Computed values

An In atom (neighbours O at 2.12, 2.13, 2.16, 2.18 and 2.23 Å; nearest metal Zn at 2.90 Å; 4.95 Å from the defect) at an O vacancy (charge +1; the missing O was bonded to 1 In, 1 Ga and 1 Zn; nearest metals Ga at 1.9 Å, In at 2.1 Å, Zn at 2.2 Å, Ga at 3.6 Å and Ga at 3.7 Å) in a-InGaZnO4 model prepared by cooling at 3 K/ps was studied in HSE06 on r²SCAN geometries (remark: not checked against measurements; a learned potential made the glass; this method's Ga and In couplings were 30 to 70% too small in two measured radicals; the isotropic part lacks core polarization; this form is never the stable one in HSE06), where its isotropic ¹¹⁵In HFCC equals 108 MHz, its principal hyperfine parameter Aii of ¹¹⁵In (smallest in magnitude) equals 106 MHz, its A_mid(¹¹⁵In) (hyperfine principal value of intermediate magnitude) equals 106 MHz and its A_max(¹¹⁵In) (hyperfine principal value of largest magnitude) equals 113 MHz.